Calculated properties

rev-vdW-DF2 predicts that c-[CCCH$_2$CH$_2$CCCHCH]* → CCH$_2$CH$_2$CCCHCHC* on Ru(0001) has a length of the breaking C-C bond at the TS of 1.97 Å, a rigid-slab imaginary frequency at the first-order saddle point, given as a positive number of 301 cm-1, a net charge on the adsorbate at the saddle point (Bader partitioning) of -1.19 e and a zero-point energy correction to the forward activation energy of -0.07 eV.